Calculated properties

DFT-r2SCAN predicts that the (001) surface of LiAl(SeO4)2 in P-4 has an ionization energy of 7.65 eV. r²SCAN+rVV10 gives Y2Sb3 in P4/nmm (no spin) a formation energy of -1.01 eV per atom. r²SCAN+rVV10 predicts that C3Sb5As in P-1 has a calculated band gap of 0.00 eV. r²SCAN+U predicts that Ni2SiO5 in C2/m (remark: the magnetic order is undecided) has a magnetic moment of 0.12 μB per atom. DFT-r2SCAN gives CeCoC in P21/c a formation energy of -0.21 eV per atom. DFT-HSE06 predicts that La6Gd2O11 in P-3m1 has a calculated band gap of 1.28 eV. DFT-r2SCAN gives SrNb2S6 in P-31m (non-spin-polarized) a formation energy of -1.30 eV per atom. r²SCAN+U+rVV10 gives BiNi2AlO6 in R3 a largest atomic moment of 1.67 μB, a magnetisation of 0.00 T and a lead of parallel spins over the best other order of -17 meV per magnetic atom. DFT-r2SCAN gives the (311) surface of Heusler Fe2VGa a work function of 4.08 eV. r²SCAN+U gives V2SiO6 in P21/m a volume of 10.9 Å³ per atom. DFT-r2SCAN gives NaSr2TcO6 in P21/c a density of 4.88 g/cm³, an energy above competing phases of -41 meV/atom and a cohesive energy of 5.13 eV/atom. DFT-r2SCAN predicts that Ta3N4 in Cmcm has a formation energy of -1.19 eV per atom. DFT-r2SCAN predicts that Sc3Ga5O12 in Ia-3d has a magnetic moment of 0.00 μB per atom. r²SCAN+U predicts that Mg3V7Si5O20 in C2/m has a bulk modulus of 198 GPa. SCAN gives Bi2Ge2O7 in Fd-3m a bulk modulus of 197 GPa. r²SCAN+rVV10 gives Hg2SnSe2 in R-3m a calculated band gap of 0.00 eV.